DFT results

When Xe hopping along Si⁰-Si¹⁺-O at a Si(111)/SiO2 interface, model A (entry 5: Si-Si 2.38 Å, Si-O-Si 124°) at -2.4% strain is calculated with PET-MAD (a learned potential), the formation energy relative to the atom in crystalline Si is -1.77 eV and the energy change in the hop is -5.04 eV. When gallium replacing silicon at site 1 (surrounded by 1 Zr and 4 Si) in atomic plane 1 of sample 1 of an amorphous Zr₀.₅₀Si₀.₅₀ contact on silicon is calculated with PET-MAD (a learned potential, unrelaxed), the segregation energy from the bulk is -0.294 eV. When molecular (HO)₃Si-OSiH₃ is calculated with OrbMol (a learned potential, on PBE0 structures), the Si-O bond energy is 6.115 eV and the reaction energy with a CF radical is -1.601 eV. We ran PET-MAD (a learned potential) on Ga hopping along Si²⁺-Si²⁺-O at a Si(110)/SiO2 interface, model A (entry 42: Si-Si 2.34 Å, Si-O-Si 145°) at -1.2% strain and found that its energy change in the hop is -0.563 eV and its migration barrier is 0.585 eV. When oxygen on Mo(110) at +3.6% strain is calculated with PET-MAD (a learned potential), the O adsorption energy at 1/4 ML is -5.07 eV, the O adsorption energy from 1/4 to 1/2 ML is -4.91 eV, the O adsorption energy from 1/2 to 1 ML is -4.32 eV and the upright O vibration at 1/4 ML is 447 cm⁻¹. We ran CCSD(T) at the basis limit on the insertion of Al(CH3) into H3Si-SiH2OH and found that its insertion barrier is 61.61 kJ/mol, its reaction energy is -105.94 kJ/mol and its singlet-triplet gap of the attacker is 205.22 kJ/mol. When O on Mg/Au/Mg(0001) (ε = -0.5%) is calculated with PET-MAD (a learned potential), the O adsorption energy at 1/4 ML is -5.47 eV, the O adsorption energy from 1/4 to 1/2 ML is -5.65 eV, the O adsorption energy from 1/2 to 1 ML is -5.51 eV and the upright O vibration at 1/4 ML is 287 cm⁻¹. We ran r²SCAN (VASP, relaxed, k points: 4, spin orbit: False) on In for Si in plane 3 (site 1, with 1 Ge and 3 Si as neighbours) at a contact of amorphous Ni0.50(Si,Ge)0.50 on Si0.5Ge0.5, sample 3 and found that its segregation energy from the bulk is -0.164 eV, its shift of the electron barrier is 0.188 eV and its volume added by the dopant is 8.83 Å³. We ran the mean of r²SCAN and BEEF-vdW on oxygen adsorbed on Pt(111) after dosing 300 L O₂ at 600 K (remark: a saddle wasn't confirmed) and found that its adsorption energy of the last O atoms is -1.08 eV and its mean O adsorption energy is -1.07 eV. We ran PET-MAD (a learned potential) on a Σ3(112) grain boundary in W with H in hole 1 and H in hole 3 and found that its segregation energy per defect is -0.554 eV and its excess volume is 0.357 Å. We ran r²SCAN (VASP, relaxed) on Ge hopping along Si¹⁺-O-Si⁴⁺ at a Si(110)/SiO2 interface, model D (across 16: Si-O-Si 140°) and found that its formation energy relative to the atom in crystalline Si is 3.06 eV and its energy change in the hop is 0.112 eV. When Ga substituting for Si in plane 2 (site 2, 4 Si neighbors) at the a-Ti₀.₃₃Si₀.₆₇/Si interface, sample 2 is calculated with PET-MAD (a learned potential, unrelaxed), the segregation energy from the bulk is -0.239 eV. We ran PET-MAD (a learned potential) on a Σ19(331) grain boundary in Rh with Si in hole 2 and B in hole 3 and B for its roomy atom and Si for its tight atom, in a 2-fold cell and found that its segregation energy per defect is -0.547 eV, its boundary energy is 0.0983 J/m² and its excess volume is 1.44 Å. We ran r²SCAN (VASP, relaxed) on In substituting for Si in plane 2 (site 2, 4 Si neighbors) at the a-Ti₀.₅₀Si₀.₅₀/Si interface, sample 10 and found that its segregation energy from the bulk is -0.807 eV, its shift of the electron barrier is 0.261 eV and its volume added by the dopant is 6.29 Å³. When oxygen adsorbed on Ir(111) after dosing 30 L O₂ at 400 K is calculated with PET-MAD (a learned potential), the adsorption energy of the last O atoms is -2.13 eV and the mean O adsorption energy is -2.44 eV. We ran PET-MAD (a learned potential) on O_ads on Rh/Os(0001) capped with one monolayer of Ti and found that its O adsorption energy at 1/4 ML is -6.44 eV, its O adsorption energy from 1/4 to 1/2 ML is -6.46 eV, its O adsorption energy from 1/2 to 1 ML is -5.78 eV and its upright O vibration at 1/4 ML is 520 cm⁻¹. We ran PET-MAD (a learned potential) on a Σ5(310) Mo grain boundary with C at interstitial site 1 and S at the loose substitutional site and found that its segregation energy per defect is -1.40 eV and its excess volume is 1.13 Å. When the S impurity occupying Ge site 9 in the amorphous Ti₀.₅₀Ge₀.₅₀ contact film on Ge (sample 2, neighbouring atoms: 6 Ti and 2 Ge) is calculated with r²SCAN (VASP, relaxed), the segregation energy from the bulk is -2.43 eV, the shift of the electron barrier is 0.0092 eV and the volume added by the dopant is -1.39 Å³. When a substitutional arsenic impurity at the a-Ti₀.₅₀(Si,Ge)0.50-on-Si₀.₅Ge₀.₅ contact (sample 2, atomic plane 4, Si site 1, first shell of 1 Ge and 3 Si) is calculated with r²SCAN (VASP, relaxed), the segregation energy from the bulk is -0.272 eV, the shift of the electron barrier is -0.480 eV and the volume added by the dopant is 4.74 Å³. We ran a tunnelling model on HSE06 + spin-orbit coupling on the C impurity occupying Si site 2 in the amorphous Ni₀.₅₀Si₀.₅₀ contact film on Si (sample 3, neighbouring atoms: 3 Ni and 2 Si) and found that its log10 of the contact resistivity in Ω cm² is -8.56. When the Ru(112̄2) GB with S_i at site 2 is calculated with DFT (r2SCAN), the segregation energy per defect is 0.0604 eV, the boundary energy is 0.825 J/m², the excess volume is 0.867 Å and the specific resistance is 0.7565 fΩ m². We ran r²SCAN (our DFT code, unrelaxed) on Ga for Si in plane 3 (site 3, with 4 Si as neighbours) at a contact of amorphous Co0.50Si0.50 on Si, sample 2 and found that its segregation energy from the bulk is -0.193 eV and its shift of the electron barrier is 0.320 eV. When sulfur replacing silicon at site 4 (surrounded by 2 Ti and 4 Si) in atomic plane 2 of sample 6 of an amorphous Ti₀.₅₀Si₀.₅₀ contact on silicon is calculated with r²SCAN (VASP, relaxed), the segregation energy from the bulk is -0.934 eV, the shift of the electron barrier is -0.247 eV and the volume added by the dopant is 8.76 Å³. When O adsorbed on monolayer V on Ir(111) is calculated with r²SCAN (our DFT code, free layers: 2, layers: 4), the O adsorption energy at 1/4 ML is -6.05 eV, the O adsorption energy from 1/4 to 1/2 ML is -5.40 eV, the O adsorption energy from 1/2 to 1 ML is -4.22 eV, the change in work function at 1/4 ML is -0.33 eV and the upright O vibration at 1/4 ML is 527 cm⁻¹. When oxygen on W(110), after 300 L of O2 at 600 K is calculated with the mean of r²SCAN and BEEF-vdW, the adsorption energy of the last O atoms is -3.38 eV and the mean O adsorption energy is -3.85 eV. When O hopping along Si²⁺-O-Si²⁺ at a Si(001)/SiO2 interface, model A (across 10: Si-O-Si 139°) is calculated with PET-MAD (a learned potential), the formation energy relative to the atom in crystalline Si is 4.30 eV and the migration barrier is 0.463 eV. When P substituting for Si in plane 3 (site 1, 4 Si neighbors) at the a-Pt₀.₅₀Si₀.₅₀/Si interface, sample 3 is calculated with DFT (r2SCAN), the volume added by the dopant is -1.63 Å³, the energy left once the dopant is taken out is 0.00042 eV and the volume change left once the dopant is taken out, in size is 0.010 Å³. When the oxygen diffusion step along Si³⁺-AlH-Ge, with AlH in place of the bridging oxygen and germanium in place of the other Si³⁺, at the model D interface between (110) silicon and SiO₂ (crossing 13, Si-O-Si bond angle of 137°) is calculated with hybrid DFT (HSE06), the formation energy relative to the atom in crystalline Si is -2.14 eV and the energy change in the hop is 1.61 eV. We ran CCSD(T) (Psi4, jul-cc-pV(D+d)Z) on the reaction between HF, CH₃OH and F₃Si–OH and found that its barrier is -0.467 eV and its reaction energy is -0.302 eV. We ran PET-MAD (a learned potential) on a Σ13(320) GB in Cu with S substituting for Cu at the compressed site (2× supercell) and found that its segregation energy per defect is -0.0884 eV, its boundary energy is 0.802 J/m² and its excess volume is 0.536 Å. We ran PET-MAD (a learned potential) on a Σ3 (110) twist grain boundary in Cu with C substituted at the loose site and S at the tight site and found that its segregation energy per defect is -0.449 eV and its excess volume is 0.978 Å. When a substitutional antimony impurity at the a-Ti₀.₅₀(Si,Ge)0.50-on-Si₀.₅Ge₀.₅ contact (sample 2, atomic plane 5, Si site 1, first shell of 2 Ge and 2 Si) is calculated with r²SCAN (VASP, relaxed, spin orbit: False), the segregation energy from the bulk is -0.288 eV, the shift of the electron barrier is -0.665 eV and the volume added by the dopant is 11.1 Å³.